First-principles data

amorphous mixed oxide of indium, gallium and zinc in the atomic proportions 3:1:2, Ga atom (bonded to 4 O; 3.55 Å from the defect) at an O vacancy with one H 4.4 Å away (charge -1; as H on metal; the missing O was bonded to 3 In; the metals nearest to the vacant site are In at 1.5 Å, In at 2.2 Å, Ga at 2.5 Å, In at 2.7 Å and In at 3.5 Å) by DFT (r2SCAN) (remark: such values missed their lab check; a learned potential made the glass; it may ionize in a larger cell; metals trap two of the electrons, and in HSE06 such forms are almost never as stable as charge +1; includes a lasting rearrangement of the glass) => quadrupole coupling C_Q of ⁷¹Ga -10.8 MHz, field-gradient asymmetry η 0.80
amorphous Ga2O3, Ga atom (bonded to 4 O; 3.18 Å from the defect) at interstitial H (charge -1; as H on metal; nearest metals Ga at 1.7 Å, Ga at 1.8 Å, Ga at 2.6 Å, Ga at 2.9 Å and Ga at 3.2 Å) by HSE06 on r2SCAN geometries (remark: such values missed their lab check; a learned potential made the glass; usually not the lowest form at this charge) => quadrupole coupling C_Q of ⁷¹Ga -24.9 MHz
amorphous mixed oxide of indium, gallium and zinc in the atomic proportions 1:4:1, Ga atom (bonded to 4 O at 1.82 to 1.88 Å) (the highest in coupling of 3 such), defect-free, melt-quenched sample 3 by LAK on r2SCAN geometries (remark: such values missed their lab check; a learned potential made the glass) => quadrupole coupling C_Q of ⁷¹Ga 20.9 MHz
gallium zinc oxide (amorphous, 2 Ga per 1 Zn), Ga atom (bonded to 4 O; 3.49 Å from the defect) at an O vacancy (charge +2; the missing O was bonded to 2 Ga and 1 Zn; nearest metals Zn at 2.2 Å, Ga at 2.7 Å, Ga at 3.3 Å, Ga at 3.5 Å and Zn at 3.5 Å) by LAK on r2SCAN geometries (remark: such values missed their lab check; a learned potential made the glass; the sign means little, as η is near 1) => quadrupole coupling C_Q of ⁷¹Ga 14.7 MHz
amorphous In-Ga oxide (In:Ga = 1:1), Ga atom (neighbours O at 1.84, 1.89, 1.92 and 2.01 Å; H at 1.71 Å; nearest metal Ga at 2.90 Å; 1.71 Å from the defect) at interstitial H (charge -1; as H on metal; nearest metals Ga at 1.7 Å, Ga at 2.0 Å, In at 3.1 Å, In at 3.1 Å and In at 3.3 Å) by LAK on r2SCAN geometries (remark: such values missed their lab check; a learned potential made the glass; usually not the lowest form at this charge; the sign means little, as η is near 1) => quadrupole coupling C_Q of ⁷¹Ga -9.5 MHz, field-gradient asymmetry η 1
gallium zinc oxide (amorphous, 1 Ga per 1 Zn), Ga atom (bonded to 5 O; 3.01 Å from the defect) at interstitial H (charge -1; as a hydroxyl; nearest metals Zn at 2.5 Å, Ga at 2.6 Å, Ga at 2.6 Å, Zn at 2.7 Å and Zn at 2.9 Å) by HSE06 on r2SCAN geometries (remark: such values missed their lab check; a learned potential made the glass; metals trap two of the electrons) => quadrupole coupling C_Q of ⁷¹Ga 19.3 MHz
amorphous In-Ga-Zn oxide (In:Ga:Zn = 2:1:2), Ga atom (bonded to 4 O; to 5 O without the defect; 3.55 Å from the defect) at an O vacancy (charge +2; the missing O was bonded to 2 In and 1 Zn; nearest metals In at 1.7 Å, In at 2.4 Å, Zn at 2.8 Å, Ga at 3.1 Å and Zn at 3.5 Å) by LAK on r2SCAN geometries (remark: such values missed their lab check; a learned potential made the glass) => quadrupole coupling C_Q of ⁷¹Ga -16.8 MHz
amorphous In-Ga oxide (In:Ga = 1:2), Ga atom (bonded to 4 O; 3.25 Å from the defect) at an O vacancy (charge +2; the missing O was bonded to 1 In and 2 Ga; nearest metals Ga at 2.0 Å, Ga at 2.1 Å, In at 2.2 Å, Ga at 3.3 Å and Ga at 3.5 Å) by DFT (r2SCAN) (remark: such values missed their lab check; a learned potential made the glass) => quadrupole coupling C_Q of ⁷¹Ga 16.0 MHz, field-gradient asymmetry η 0.27